First-principles data

bare TiN(100), reaction Y(MeCp)3 → C18H20Y* + H* (by C-H scission, with the H going to the surface's N; Y(MeCp)3 = tris(methylcyclopentadienyl)yttrium), 1.16 nm² cell
functional: r²SCAN+rVV10
net Bader charge of the reacting Ti atom at the TS: 1.85 e
net Bader charge of the reacting N atom at the TS: -1.73 e
net Bader charge of the reacting C atom at the TS: -0.31 e
net Bader charge of the reacting H atom at the TS: 0.33 e

bare C54-phase TiSi2(001), reaction Ru(PhEt)(Et-chd) → C16H21Ru* + H* (by C-H scission, with further changes of bonds; Ru(PhEt)(Et-chd) = (1-ethyl-1,4-cyclohexadiene)(ethylbenzene)ruthenium), slab cell with a surface area of 1.57 nm²
functional: r²SCAN+rVV10
remark: crowded by its periodic images; other bonds change too; the slab has a lower form
net Bader charge of the reacting Ti atom at the TS: 1.38 e
net Bader charge of the reacting C atom at the TS: -0.20 e
net Bader charge of the reacting H atom at the TS: -0.34 e